DFT results

Q: What does BEEF-vdW give for a (10-10)-oriented film of Sc3Pt2Ga3 (about 12 Å thick (on the ordered crystal's own axes), with Pd for the outermost Pt)?
A: The work function is 3.72 eV.

Q: What does hybrid DFT (HSE06) give for the (110) Ag7Al3 surface (Pmm2) (9.4 Å film)?
A: The work function is 4.44 eV.

Q: What does TM give for a (010)-oriented film of Ir2Pt (about 12 Å thick)?
A: The work function is 5.64 eV.

Task: estimate the hybrid DFT (HSE06) result for the (100) Ca4YSe5 surface (I4/m) (9.2 Å film) (remark: doubtful).
Answer: work function 2.09 eV

Q: What does AM05 give for the (001) BaPdSn surface (P213) (10.6 Å film)?
A: The work function is 2.79 eV.

Task: estimate the hybrid DFT (HSE06) result for the (100) Pt7SnSb2 surface (I4/mmm) (7.9 Å film).
Answer: work function 4.64 eV

Q: What does DFT (r2SCAN) give for the (11-20) La2AuZnSi2 surface (P-6m2) (4.3 Å film)?
A: The work function is 3.36 eV.

Task: estimate the DFT (r2SCAN) result for the (100) Rh4Pt5 surface (I4/mmm) (8.2 Å film).
Answer: work function 4.76 eV

Q: What does DFT (LDA) give for the (110) Nb2Rh3Zn surface (P4/mmm) (4.1 Å film)?
A: The work function is 4.24 eV.

Q: What does BEEF-vdW give for the (110) LaPdGa4 surface (Cmcm) (12.5 Å film)?
A: The work function is 3.67 eV.

Q: What does hybrid DFT (HSE06) give for a (001)-oriented film of Ba3Au2Ge4 (about 9 Å thick (on the ordered crystal's own axes), with La for the outermost Ba)?
A: The work function is 3.87 eV.

Task: estimate the HISS+SOC result for the (001) Ta4NbC4 surface (I4/m) (4.4 Å film).
Answer: work function 3.43 eV

Q: What does DFT (PBEsol) give for the (100) BaAuZnGa2 surface (I-4m2) (9.2 Å film)?
A: The work function is 3.60 eV.

Task: estimate the optB88-vdW result for the (110) Ti2NbC2N surface (I4mm) (13.0 Å film).
Answer: work function 3.91 eV

Q: What does DFT (r2SCAN) give for the (110) YAuAgAl surface (F-43m) (7.1 Å film)?
A: The work function is 3.71 eV.

Q: What does N12 give for the (101) PtAuSn4 surface (P4/mmm) (3.8 Å film)?
A: The work function is 3.94 eV.

Q: What does r2SCAN+rVV10 give for the (100) CaZn3Ga surface (I4mm) (6.3 Å film)?
A: The work function is 3.88 eV.

Q: What does hybrid DFT (HSE06) give for the (100) EuCuGa3 surface (I4mm) (6.3 Å film) (remark: not the ground state; doubtful)?
A: The work function is 3.93 eV.

Q: What does hybrid DFT (HSE06) give for the (10-11) surface of Sn4SbP2 (R-3m) (7.0 Å film)?
A: The work function is 4.58 eV.

Q: What does DFT (r2SCAN) give for a (100)-oriented film of BaPd2Sb2 (about 7 Å thick, with Cu for the outermost Pd)?
A: The work function is 3.81 eV.

Task: estimate the optB86b-vdW result for a (110)-oriented film of MgYPt2 (about 7 Å thick, with Al for the outermost Mg) (remark: doubtful).
Answer: work function 3.88 eV

Task: estimate the rMS-RPBEl result for the (10-11) FeRh4Si2 surface (R-3m) (10.4 Å film).
Answer: work function 4.29 eV

Q: What does DFT (PBEsol) give for a (100)-oriented film of MnNi4Ge (about 11 Å thick (on the ordered crystal's own axes), with Au for the outermost Ni)?
A: The work function is 5.11 eV.

Q: What does hybrid DFT (HSE06) give for the (100) Sr2MgIn2 surface (P4/mbm) (15.8 Å film)?
A: The work function is 2.58 eV.